First-principles data

[HSE06 with spin–orbit coupling] InAlP (In content 50%)/Ge interface, coherently strained to (110)-oriented Ge: valence band offset of In0.5Al0.5P with respect to Ge = -1.332 eV, calculated bandgap of In0.5Al0.5P = 2.166 eV, calculated bandgap of Ge = 0.716 eV